Simulation summary

At the r2SCAN+rVV10 level, alpha-AlH4K shows a bulk modulus B of 14 GPa.